Calculated properties

one-shot HSE06 on r2SCAN+rVV10 orbitals and geometries predicts that a vacuum-separated HfO2 (210) slab containing 8 cation planes and constructed from the antipolar orthorhombic structure (space group Pbca) (planes indexed using lattice constants 10.0, 5.2, 5.0 Å, after adsorption of 3 H2O on each face of the 73 Å² cell) (remark: not checked against measurements) has an E − E_ref (ref.: bulk monoclinic P21/c with isolated H2O at 0 K) of 189.3 meV per cation and a relative energy of the parent bulk polymorph, referenced to bulk monoclinic P21/c of 56.9 meV per cation.